{"formula": "polar orthorhombic (Pca21) ZrO2 with Al on 6.25% of the cation sites and Ta on 6.25% of the cation sites", "case": "(001) film at -2% biaxial strain, one quasi-random Zr28Al2Ta2O64 cell, uniform polarization reversal through the tetragonal structure", "xc": "r²SCAN+rVV10", "average volume per cation in the transition-state structure [Å3]": 32.58, "calculated band gap E_g (at the transition state) [eV]": 4.24}
{"formula": "ZrO2, tetragonal, S.G. P42/nmc, C on 1.56% of anion sites, compensating O vacancies on 1.56% of O sites", "case": "variable-cell relaxation to zero stress, Zr32CO62 supercell", "xc": "r²SCAN+rVV10", "average volume per cation [Å3]": 33.56}
{"formula": "vacancy-compensated Er-doped Pca2₁ Hf0.5Zr0.5O2, Er on 6.25% of cation sites and vacancies on 1.56% of O sites", "case": "(001)-oriented film at -2% biaxial strain, single Hf15Zr15Er2O63 special quasirandom structure, lowest unconstrained polarization-switching path found for 32 formula units", "xc": "r²SCAN+rVV10", "remark": "4f levels left out", "average volume per cation in the transition-state structure [Å3]": 33.07, "calculated band gap E_g (at the transition state) [eV]": 3.99}
{"formula": "anion-substituted wurtzite AlN with 4.17 C and 4.17 O atoms per 100 anion sites", "case": "stress-free Al48C2N44O2 supercell, lowest-barrier unconstrained polarization reversal pathway found in 48 f.u.", "xc": "r²SCAN+rVV10", "average volume per cation in the transition-state structure [Å3]": 21.29, "ratio of lattice constants c/a at the transition state": 1.623, "calculated band gap E_g (at the transition state) [eV]": 3.88}